formula; symmetry; method; result
antifluorite Li2Te; Fm-3m; GGA-PBEsol; K0 27 GPa
B3N2P; I-4m2; GGA-PBE; calculated electronic band gap 1.27 eV